Q: What does mBEEF give for trigonal Ti₃Mo₃C₄ (space group #156)?
A: The density of states within about 0.2 eV of the Fermi level is 0.682 states/eV per atom.

Q: What does DFT-r2SCAN give for tetragonal BaAu₃Si (space group #129)?
A: The density of states within about 0.2 eV of the Fermi level is 0.476 states/eV per atom, the shear modulus (Hill average) is 19.24 GPa, the Young's modulus (Hill average) is 53.11 GPa, the elastic constant C11 is 85.05 GPa, the elastic constant C12 is 58.18 GPa and the elastic constant C13 is 79.88 GPa.

Task: estimate the DFT-PBEsol result for MnFe5Co2 (space group Pmmm).
Answer: density of states within about 0.2 eV of the Fermi level 0.846 states/eV per atom, spin polarisation near the Fermi level 41.46 % and largest spin moment on one atom 2.497 μB

Task: estimate the optB88-vdW result for Ba4O3 (space group R-3m) (at 4 GPa).
Answer: density of states within about 0.2 eV of the Fermi level 0.338 states/eV per atom